With r²SCAN, we obtain for ZrNbWN5 (Pnma) a net magnetic moment μ of 0.0 μB/atom.

Calculations on hafnium oxysulfide (HfOS) (P213) with r²SCAN yield a net magnetic moment μ of 0.0 μB/atom.

Calculations on Au6AlSi (Pmn21) with r²SCAN yield a net magnetic moment μ of 0.0 μB/atom.

With r²SCAN, we obtain for Y2Mo3N6 (Pbcn) a net magnetic moment μ of 0.0 μB/atom.

With HSE06, we obtain for NaAl(CO3)2 (R-3) a net magnetic moment μ of 0.0 μB/atom.

With r²SCAN, we obtain for Nb3C3Sb (Cm) a net magnetic moment μ of 0.0 μB/atom.

With r2SCAN+rVV10, we obtain for KNaBa2S3 (R3m) a net magnetic moment μ of 0.0 μB/atom.

With HSE06+D3, we obtain for Bi2CuInO6 (P-1) a net magnetic moment μ of 0.0 μB/atom.

Calculations on In2Ga3N5 (Cmc21) with r²SCAN yield a net magnetic moment μ of 0.0 μB/atom.

With r²SCAN, we obtain for Ga2RuO6 (Pbcn) a net magnetic moment μ of 0.0 μB/atom.

With r²SCAN, we obtain for ZrTi3Cr2Mn3Fe3 (P3m1) (remark: the magnetic order is undecided) a net magnetic moment μ of 0.0 μB/atom.

With r²SCAN, we obtain for NiAs-type baria (P63/mmc) a net magnetic moment μ of 0.0 μB/atom.

With r²SCAN, we obtain for W2Ge (Pmma) a net magnetic moment μ of 0.0 μB/atom.

With r2SCAN+rVV10, we obtain for BiFeInTe4 (P21/c) a net magnetic moment μ of 0.0 μB/atom.

With r2SCAN+rVV10, we obtain for NaRh2NbO6 (P21/m) a net magnetic moment μ of 0.0 μB/atom.

Calculations on Ba2La4Al3Ti2WO18 (P-3) with HSE06 yield a net magnetic moment μ of 0.1 μB/atom.